Calculated properties

1. reaction SiH3CH3* → CH3* + SiH3* on Co/Si-terminated CoSi(100) precovered with 1.9 (EtCp) per nm², surface cell area 1.56 nm²: harmonic transition-state theory on RPBE//rev-vdW-DF2 300 °C reverse rate constant per site at unit coverages, log10(k/s⁻¹) 3.9, log10 of the reactive sticking probability at 300 °C, assuming no blocking by the layer -10.9
2. loss of one H atom from adsorbed CH3CH2I to the Ir(111) surface, leaving CH3CHI* and H*, at a chlorine precoverage of 7.8 atoms per nm², surface cell area 1.03 nm²: harmonic transition-state theory on RPBE//rev-vdW-DF2 (remark: the barrier may be too high, as the path starts above the reactants' lowest state; the layer rearranges into a higher form than its reference, and a lower one may exist; the search may have missed a lower arrangement of the layer) 300 °C reverse rate constant per site at unit coverages, log10(k/s⁻¹) 7.3, log10 of the reactive sticking probability at 300 °C, assuming no blocking by the layer -29.6
3. CH3C(O)CC(CH3)O ligand loss from adsorbed Co(CH3C(O)CC(CH3)O)(acac) giving surface-bound Co(acac) and CH3C(O)CC(CH3)O species on CoSi2(110) (Co/Si-terminated), acac: acetylacetonate: harmonic transition-state theory on rev-vdW-DF2 (remark: this method missed its lab check on barriers; the surface itself rearranges; the barrier may be too low, as DFT didn't follow the whole path; the barrier may be far too high, as the path may not begin at the reactant's lowest pose) 300 °C reverse rate constant per site at unit coverages, log10(k/s⁻¹) -8.7
4. AlBrCl3* dissociation to AlBrCl2* + Cl* on the (110) face of Al-terminated D0₂₃ (ZrAl3-type) ZrAl3: harmonic transition-state theory on rev-vdW-DF2 (remark: this method missed its lab check on barriers; only an estimate, as no saddle converged; a reactant or product has no intact minimum) 300 °C reverse rate constant per site at unit coverages, log10(k/s⁻¹) 8.6